Calculated properties

## PbMg2SeTe2 (Imm2)
r2SCAN results
lattice constant a: 4.498 Å
lattice constant b: 4.714 Å
lattice constant c: 20.01 Å
density: 4.617 g/cm³
mean distance to the nearest neighbour: 2.761 Å
shortest distance from Te to its first shell of neighbours: 2.779 Å

## Ti2MoN3 (Immm), at 4 GPa
LAK results
density of states within about 0.2 eV of the Fermi level: 0.401 states/eV per atom